Ca<sub>2</sub>CdSbBi in #36
functional: PET-OMAD-S+D3(BJ) (machine-learned potential)
formation energy from the elements: -0.79 eV per atom

PdNiIn2 in Fm-3m
functional: SCAN
formation energy from the elements: -0.29 eV per atom